Calculated properties

formula; space group; system; theory; result
AuTi3; P4/mmm; -; HSE06; "density of states within about 0.2 eV of the Fermi energy 0.571 states/eV per atom; Fermi velocity averaged over the Fermi surface 2.937 10⁵ m/s"
PdTi5; Cmmm; -; GGA-PBEsol; density of states within about 0.2 eV of the Fermi energy 1.351 states/eV per atom
VMoS2Se2; P3m1; -; BEEF-vdW; "density of states within about 0.2 eV of the Fermi energy 0.195 states/eV per atom; degree of spin polarisation around EF -61.48 %; Hill-averaged shear modulus GH 19.63 GPa; E_Hill 48.48 GPa; C11 153.9 GPa; C12 41.64 GPa"
AgZrZnSn; Pmmm; on the lattice of MgZrZnSn; r²SCAN+D3(BJ)-ATM; "density of states within about 0.2 eV of the Fermi energy 0.335 states/eV per atom; Fermi velocity averaged over the Fermi surface 6.609 10⁵ m/s"
Al5Ag; P-3m1; -; LDA; density of states within about 0.2 eV of the Fermi energy 0.398 states/eV per atom
RhW4; I4/m; in the unit cell of W4Ag; HSE06; density of states within about 0.2 eV of the Fermi energy 0.814 states/eV per atom
Ru2BaKO6; Pmmm; in the unit cell of KBaTi2O6; r²SCAN; "density of states within about 0.2 eV of the Fermi energy 0.282 states/eV per atom; degree of spin polarisation around EF 3.59 %; largest local spin magnetic moment μ_spin 1.430 μB"
Ta2YSi2C; P4/mmm; in the unit cell of YMo2Si2C; r²SCAN; "density of states within about 0.2 eV of the Fermi energy 0.389 states/eV per atom; isotropically averaged Drude plasma energy 3.530 eV; basal-plane Drude plasma energy ħω_p 3.775 eV; unscreened plasma frequency along c 2.983 eV; bulk resistivity × MFP, directional mean 18.69 10⁻¹⁶ Ω m²; in-plane ρλ product 16.25 10⁻¹⁶ Ω m²"
PbGe2Si5; R3m; -; optB86b-vdW; density of states within about 0.2 eV of the Fermi energy 0.112 states/eV per atom
ZnFeY2C; P4/mmm; uniaxial [110] strain of +1.2%; HSE12s; "density of states within about 0.2 eV of the Fermi energy 0.390 states/eV per atom; strain-induced change in total energy 0.886 meV/atom; uniaxial stress (tension positive) 1.343 GPa"
La2Rh3Ge; R-3m; -4.5% biaxial strain in the (0001) plane, other dimensions held; WC; density of states within about 0.2 eV of the Fermi energy 0.528 states/eV per atom
RuB2-type osmium diboride; -; +2% (001) biaxial strain; r²SCAN; "density of states within about 0.2 eV of the Fermi energy 0.192 states/eV per atom; isotropically averaged Drude plasma energy 4.442 eV; bulk resistivity × MFP, directional mean 16.48 10⁻¹⁶ Ω m²; strain-induced change in total energy 14.81 meV/atom; average in-plane normal stress (+ tensile, − compressive) 12.40 GPa"
WP2; C2/m; +3% uniaxial strain along [100], other dimensions held; SG4; "density of states within about 0.2 eV of the Fermi energy 0.306 states/eV per atom; strain-induced change in total energy 17.77 meV/atom; uniaxial stress (tension positive) 12.69 GPa"
MgPd2Hf; P63/mmc; -; LAK; density of states within about 0.2 eV of the Fermi energy 0.563 states/eV per atom
ZnMoNb2; P4/mmm; uniaxial [110] strain of -2.25%; rSCAN; density of states within about 0.2 eV of the Fermi energy 0.446 states/eV per atom
Pt4CrV; Pmmm; uniaxial [010] strain of +3%; v2-sregTM; "density of states within about 0.2 eV of the Fermi energy 0.775 states/eV per atom; degree of spin polarisation around EF 18.80 %; largest local spin magnetic moment μ_spin 2.281 μB"